Computed values

DFT (r2SCAN) run on La5Si4 [P41212], face: (0 0 1), rich: Si finished: surface formation energy of the most stable termination of the (001) facet at the upper limit of the silicon chemical potential = 0.86 J m-2